DFT-PBEsol predicts that Hf-doped Sr3Ti2O7 (Ruddlesden-Popper phase, 1 Ti replaced per 2 formula units) (stress-free, space group C2, the ideal Ruddlesden-Popper cell's axes a ≤ b) (remark: not checked against measurements; its symmetry isn't settled; includes local shifts around the defects) has an average Ti polar off-centering along a of 0.000 Å, a mean Ti polar displacement ⟨ub⟩ of 0.000 Å and a mean polar displacement Δ_Ti along c of 0.007 Å.

scalar-relativistic r2SCAN gives the titanium–zinc neutral-atom pair in isolation (lowest electronic state found, spin-unrestricted) a mean-square total spin ⟨S²⟩ at a distance of 1.8 Å of 6.01, a mean-square total spin ⟨S²⟩ at a distance of 2 Å of 6.00, a mean-square total spin ⟨S²⟩ at a distance of 2.2 Å of 6.00 and a mean-square total spin ⟨S²⟩ at a distance of 2.4 Å of 6.01.

r2SCAN+rVV10 predicts that AlMe2Cl adsorbed on bare tetragonal W2N(001), of the β-Mo2N type (coverage 0.68 per nm², intact) (remark: this method missed its lab check; counts from the monomer, though the vapour can be largely dimers; the surface is metastable, as it has a lower form) has an adsorption energy, defined as E(adsorbate/surface) − E(surface) − E(free adsorbate) of -3.21 eV.

transition-state theory on rev-vdW-DF2//r2SCAN+rVV10 gives the reaction [C5H6O2]H* + AlMe2(OiPr) → [C5H6O2]AlMe(OiPr)* + CH4 (AlMe2(OiPr) = isopropoxodimethylaluminium) at a full inhibitor layer of acetylacetone (enol) (bound by Hacac → C5H7O2* + ½ H2; 2.5 per nm²) on clean (0001) surface of ruthenium (1.57 nm² cell, gas at 10 Pa) (remark: not checked against measurements; with estimated vibrations) a common logarithm of the forward reaction rate coefficient (per second, from the adsorbed state) at 250 °C of -0.4.